DFT results

PET-OMat-S (machine-learned potential) predicts that MgHgZn4S6 (R3m, rhombohedral) has an elastic modulus C44 of 22.97 GPa, a Voigt-Reuss-Hill Poisson ratio ν_VRH of 0.312, a polycrystalline longitudinal elastic wave velocity vl of 4.735 km s⁻¹, an isotropic aggregate VS of 2.475 km s⁻¹ and an elastic-constant Debye temperature TD of 295.5 K. SevenNet-l3i5 (machine-learned potential) gives SnGeSi2O8 (P2/m) (+1.5% biaxial strain in the (001) plane) an energy relative to the unstrained structure of 5.091 meV per atom and a mean in-plane stress (negative in compression) of 5.745 GPa. MACE-MPA-0 (machine-learned potential) predicts that TiAl3O6 (R3) (remark: without LO-TO splitting) has a highest Γ-point phonon frequency of 688 cm-1. LDA predicts that TiAlNb5Ru7 (Amm2, orthorhombic) (remark: doubtful: the average over energy may be far from the value at the Fermi level itself, and can even change the other way) has an average DOS within approximately ±0.4 eV of the Fermi level of 0.751 states/eV per atom. PBEsol gives CaMg14Nb (P-6m2, hexagonal) (+1.6% biaxial strain in the (0001) plane) a lattice constant a of 6.521 Å, a c lattice constant of 10.11 Å, a ρ of 2.110 g/cc, a mean nearest-neighbor separation of 3.068 Å, a minimum distance from Ca to its nearest neighbors of 3.247 Å and a longest Ca–neighbour distance in the first coordination sphere of 3.261 Å. revTPSS predicts that Cd6As3Bi (R-3m, rhombohedral) has a calculated bandgap energy of 0.00 eV. r2SCAN predicts that B4PN3 (P-43m, cubic) has an orientationally averaged effective hole mass (harmonic average) of 0.413 mₑ. BLYP predicts that a sheet of SnS (-0.75% biaxial strain in its plane) has a valence band maximum below the vacuum level of 4.11 eV.